First-principles data

At the HSE06 level, Al on the Zn site (Al_{Zn}) in V7Zn in R-3m (on 1 of 4 sublattice sites) shows a density of states within about 0.4 eV of the Fermi level of 0.758 states/eV per atom.

At the r2SCAN level, a neutral Ir vacancy (V_{Ir}) in IrNiSi in P4/nmm (cell size N_atoms = 24) shows a density of states within about 0.4 eV of the Fermi level of 0.671 states/eV per atom.